* bare, unpassivated (100) TiN, surface Ti atom (bonded to 5 N, and to Xe of the adsorbate; 0.1 Å below the adsorbate-free surface's top heavy atom) beside reacted XeF2 (split into Xe (on Ti) and 2 × F (on Ti)), adsorbate coverage of 0.86 per nm²: r²SCAN on r²SCAN+rVV10 geometries (remark: other products may be lower) Bader charge of Ti (ground state) 1.82 e, Bader charge of Ti (with the core hole, counting its charge) 1.45 e